Calculated properties

ScIn5N6 (P3m1), neutral In vacancy (site 4 of 5), 36-atom cell, from the pure elements
functional: DFT (PBEsol)
defect formation enthalpy ΔH_f: 6.5 eV

Y2Sc5AlN8 (C2/m), P substituting for N (next to 4 Sc and 2 Y), 1 in 16
functional: DFT (PBEsol)
substitution energy: 3.3 eV